{"formula": "BaPd3Ga2", "sg": "No. 191", "xc": "AM05", "V/N [A^3/atom]": 19}
{"formula": "GaPSSe3", "sg": "No. 1", "case": "under biaxial strain of +1.5% in the (001) plane", "xc": "r²SCAN", "V/N [A^3/atom]": 26}
{"formula": "MgCuAl", "sg": "No. 74", "xc": "HISS", "V/N [A^3/atom]": 16}
{"formula": "Ti6HfNb2In3", "sg": "Cmmm", "case": "-2.4% biaxial strain in the (001) plane", "xc": "HSE12+SOC", "V/N [A^3/atom]": 18}